tetragonal Ag$_{2}$LaO$_{4}$ (#88), +1.5% (001) biaxial strain
functional: r2SCAN
(001) out-of-plane strain: -1.160 %

double perovskite MnNiO$_{6}$Sc$_{2}$
functional: N12
remark: doubtful: it includes the strain energy of another functional's geometry
formation energy: -2.34 eV/atom

monoclinic CdF$_{4}$Pb (#12), in the PbCuF$_{4}$ lattice
functional: PBEsol
electron band mass: 0.53 m₀

monoclinic BaCF (#12), [100]–[010] shear strain: +4.5%
functional: PBEsol
electron band mass: 0.89 m₀

trigonal O$_{2}$Pu$_{2}$S (#164), uniaxial [0001] strain of +2.4%
functional: r2SCAN
remark: without LO-TO splitting
highest optical phonon frequency at Γ: 396 cm-1

orthorhombic NbSiV$_{2}$ (#40)
functional: r2SCAN
density of electronic states g(E) within roughly 0.2 eV on either side of the Fermi level: 1.207 states/eV per atom
VRH shear modulus G: 71.26 GPa
Young's modulus (Voigt–Reuss–Hill average): 190.7 GPa
isotropic Poisson ratio (VRH): 0.338
speed of sound (longitudinal, polycrystalline): 6.661 km/s
polycrystalline transverse sound velocity: 3.296 km/s

rhombohedral CaNiSi$_{2}$ (#166)
functional: SCAN
remark: doubtful: it includes the strain energy of another functional's geometry
formation energy: -0.58 eV/atom

orthorhombic Al$_{2}$GaGeIrSc$_{3}$Sn (#46)
functional: PET-OMat-S (machine-learned potential)
remark: without LO-TO splitting
highest optical phonon frequency at Γ: 348 cm-1

tetragonal Br$_{4}$CsF$_{2}$RbV (#119)
functional: r2SCAN
net magnetization: 0.11 μB per atom

monoclinic CaCoO$_{8}$S$_{2}$ (#12)
functional: MACE-MPA-0 (machine-learned potential)
remark: without LO-TO splitting
highest optical phonon frequency at Γ: 1139 cm-1

orthorhombic CdMgO$_{2}$ (#36)
functional: HSE06
theoretical E$_{g}$: 1.98 eV

rhombohedral LaGaO3 (R-3c)
functional: r2SCAN
remark: doubtful
hole eff. mass (directional harmonic avg.): 1.320 m₀

tetragonal ClErLa$_{2}$O$_{4}$ (#123)
functional: HSE12s
remark: not the ground state; doubtful
theoretical E$_{g}$: 3.90 eV

tetragonal In$_{4}$IrPt$_{3}$Sr$_{2}$ (#115), in the Sr$_{2}$IrPt$_{3}$Al$_{4}$ lattice
functional: PET-OMAD-S (machine-learned potential)
elastic constant C$_{44}$: 17.43 GPa
isotropic Poisson ratio (VRH): 0.455
speed of sound (longitudinal, polycrystalline): 4.077 km/s
polycrystalline transverse sound velocity: 1.166 km/s
Debye temperature Θ$_{D}$ from the average sound velocity: 148.3 K

W2C (P-31m), -0.8% uniaxial strain along [0001]
functional: HSE12s
density of electronic states g(E) within roughly 0.2 eV on either side of the Fermi level: 0.467 states/eV per atom

cubic In$_{4}$SnTe$_{4}$ (#205)
functional: LDA
K$_{0}$: 24 GPa